Computed values

Crystal	Space group	Case	Functional	Relative Te-p weight at the conduction band edge of the isolated layer [%]
orthorhombic AlTeBr	Pca2$_1$	orbitals: Al Br Te	r²SCAN+rVV10	20